1. F on O's site in amorphous In-Ga-Zn oxide (In:Ga:Zn = 1:1:2): DD-PBE0 (remark: a learned potential made the glass; not checked against measurements; a lower hop is often missed; one hop doesn't show how mobile it is; the sites that gave a value needn't be typical) standard deviation across sites of the lowest single-hop activation energy of F, charge +1 0.45 eV
2. single Cl-for-O substitution in an amorphous oxide with cation composition In:Ga:Zn = 10:1:1: DD-PBE0 (remark: a learned potential made the glass; not checked against measurements; a lower hop is often missed; one hop doesn't show how mobile it is) standard deviation across sites of the lowest single-hop activation energy of Cl, charge +1 0.78 eV
3. F at an interstitial site in amorphous In-Ga-Zn oxide (In:Ga:Zn = 5:1:6 at. ratio): hybrid DFT (HSE06) (remark: a learned potential made the glass; not checked against measurements; a lower hop is often missed; one hop doesn't show how mobile it is) standard deviation across sites of the lowest single-hop activation energy of F, charge -1 0.49 eV
4. F_i defect in amorphous In-Zn oxide, cation ratio In:Zn = 1:2: HISS (remark: a learned potential made the glass; not checked against measurements; a lower hop is often missed; one hop doesn't show how mobile it is) standard deviation across sites of the lowest single-hop activation energy of F, charge -1 0.43 eV
5. O at an interstitial site in amorphous In-Ga-Zn oxide (In:Ga:Zn = 5:1:3 at. ratio): DFT (r2SCAN) (remark: a learned potential made the glass; not checked against measurements; it may sooner change its charge at most sites; a lower hop is often missed) standard deviation over sites of the lowest single-hop barrier (charge -2, the spare oxide ion moves on) 0.17 eV, standard deviation over sites of the lowest single-hop barrier (charge 0, the O-O bond passes to another pair of O) 0.26 eV
6. H at an interstitial site in amorphous In-Ga-Sn oxide (In:Ga:Sn = 1:1:1 at. ratio): HISS (remark: a learned potential made the glass; not checked against measurements; in r2SCAN it would probably ionise first at some sites) σ(Ea,min) over sites for a single metal-to-metal H hop, q = -1 0.30 eV
7. interstitial H in amorphous In2O3 (in cells of 150 atoms): hybrid DFT (HSE06) (remark: a learned potential made the glass; not checked against measurements; in r2SCAN it would probably ionise first at most sites; a larger cell would probably lower r2SCAN's barrier at most sites) σ(Ea,min) over sites for a single metal-to-metal H hop, q = -1 0.33 eV
8. an O vacancy in amorphous Sn-Zn oxide (Sn:Zn = 2:1): HISS (remark: a learned potential made the glass; not checked against measurements; only 4 of 12 sites gave a value; in r2SCAN it would probably ionise first at most sites; a larger cell would probably lower r2SCAN's barrier at most sites) std. dev. over sites of the lowest single-hop barrier for the vacancy to move, charge 0 0.61 eV
9. oxygen interstitial (O_i) in amorphous InGaZnO4: DFT (r2SCAN) (remark: a learned potential made the glass; not checked against measurements; it may sooner change its charge at most sites; a lower hop is often missed) standard deviation over sites of the lowest single-hop barrier (charge 0, the O-O bond passes to another pair of O) 0.19 eV
10. O at an interstitial site in amorphous In-Ga-Zn oxide (In:Ga:Zn = 3:2:1 at. ratio): HSE06 (relaxed in HSE06) (remark: a learned potential made the glass; not checked against measurements; it may sooner change its charge at some sites; a lower hop is often missed) standard deviation over sites of the lowest single-hop barrier (charge -2, the spare oxide ion moves on) 0.21 eV
11. H_i defect in amorphous In-Zn oxide, cation ratio In:Zn = 1:5: HISS (remark: a learned potential made the glass; not checked against measurements) σ over sites of the lowest single-hop barrier, proton hopping to another O, charge +1 0.28 eV
12. missing oxygen atom in amorphous In-Sc oxide with an In-to-Sc atomic ratio of 5:1: DD-PBE0 (remark: a learned potential made the glass; not checked against measurements) std. dev. over sites of the lowest single-hop barrier for the vacancy to move, charge +2 0.41 eV